First-principles data

NH3 on O-precovered Ru(0001) (13.8 O/nm²), 1.02 nm² cell / optB88-vdW//rev-vdW-DF2 (remark: the same calculation in rev-vdW-DF2 missed its lab check on clean surfaces) / energy of adsorption (negative = exothermic): -0.68 eV / ΔE_ads relative to the clean surface (positive = weaker adsorption): 0.49 eV